Simulation summary

formula	functional	Φ_Bn [eV]
Pb(001) on LiNbO3(11−20) (lithium niobate structure)	r2SCAN+rVV10 with HSE06 band edges	0.68